Benchmark for albite NaAlSi3O8

Formation energy
- calculated, r2SCAN: -3.014 eV/atom
- calculated, HSE06: -2.905 eV/atom
- experiment: -3935.1 kJ/mol, or -3.1373 eV/atom (formation enthalpy, low albite, 298 K, from the elements, adjusted for consistency with phase equilibria)
- experiment: -3931.6 kJ/mol, or -3.1345 eV/atom (formation enthalpy, albite, 298.15 K)

Poisson's ratio
- calculated, r2SCAN: 0.25
- experiment: 0.272 (Na-feldspar)
- experiment: 0.28 (albite)

Lattice thermal conductivity at 300 K
- calculated, r2SCAN: 1.9 W/(m K)
- experiment: 2.2 W/(m K) (thermal conductivity, albite, 298 K, average of literature measurements, mostly 20-35 C)
- experiment: 2.31 W/(m K) (thermal conductivity, albite, 298 K, natural mineral, Ab99An1)
- experiment: 2.3 W/(m K) (thermal conductivity, albite, bulk average, natural mineral, from water-saturated powder, needle probe)